Calculated properties

HSE06 ΔSCF on r2SCAN+rVV10 geometries run on α-cristobalite SiO2 (101) with a trimethylsiloxy grafting density of 2.4 nm⁻² and a surface OH density of 2.4 nm⁻², C atom (in C6H10; bonded to 2 C, and to C of the surface) of reacted 3-hexyne (turned into C7H13 (with CH3 from the slab, on Si)), coverage 0.61 per nm² (remark: not checked against measurements; one of several forms of this termination; other products may be lower) finished: core-level C 1s binding-energy shift (relative to C bonded to 2 C in gaseous hexyne) = -0.75 eV